| compound | case | functional | result |
|---|---|---|---|
| α-cristobalite SiO2(101) with 4.9 single silanols per nm² | reaction O-H* + SiH3(NMe2) → O-SiH3* + HNMe2 (first ligand exchange), 1.63 nm² cell | r2SCAN+rVV10 | product bond length r(Si–O) for the newly formed bond 1.64 angstrom |
| Si(110), with one H on each top Si atom | etch step (*Si)(*SiH)2SiH + H2O(g) + H2O(g) → (*Si)(*SiH)2Si(OH) + H2(g) + H2O(g) (H2O replacing H, with a second H2O as the proton's relay), 1.25 nm² cell | r2SCAN+rVV10 | r(Si–O) (newly formed bond, product) 1.66 angstrom |